Calculated properties

At the RPBE//r2SCAN+rVV10 level, the reaction F(g) → F(surface) on Mo(110) precovered with 0.5 ML O in threefold hollow sites (2×1), with 21.5 F/nm² then adsorbed (1.12 nm² cell) (remark: r2SCAN+rVV10 missed its lab check; a rebuilt layer, which a real surface needn't reach) shows a mean reaction energy between zero coverage and this coverage of -3.99 eV.
According to HSE06//r2SCAN+rVV10, the reaction Cl(surface) + 1/2 F2(g) → F(surface) + 1/2 Cl2(g) on F-exchanged Si(111):Cl (one Cl per top Si atom) with 5.2 Cl per nm² converted to F (1.15 nm² cell) (remark: r2SCAN+rVV10 missed its lab check on metals) has a mean reaction energy between zero coverage and this coverage of -2.15 eV.
According to r2SCAN+rVV10, the reaction NH2(surface) + HCl(g) → Cl(surface) + NH3(g) on NH₂/NH-terminated a-Si₃N₄ after NH₂ → Cl exchange at 3.4 sites/nm² (rearranged structure) (1.16 nm² cell) (remark: not checked against measurements; a rebuilt layer, which a real surface needn't reach; its edge-sharing tetrahedra may be unusually reactive; one patch of a glass that a learned potential made) has a mean reaction energy between zero coverage and this coverage of -0.37 eV and an average ΔE of reaction over the coverage range from 2.6 per nm² to the present coverage of -0.18 eV.
According to rev-vdW-DF2//r2SCAN+rVV10, the reaction O(surface) + 2 HF(g) → 2 F(surface) + H2O(g) on rearranged form of fluorinated β-Ga2O3(010), with terminal F and bridging F, after replacing 4.4 O per nm² by 2 F each (1.37 nm² cell) (remark: not checked against measurements; a rebuilt layer, which a real surface needn't reach) has a mean reaction energy between zero coverage and this coverage of -0.81 eV and an average ΔE of reaction over the coverage range from 2.9 per nm² to the present coverage of -0.68 eV.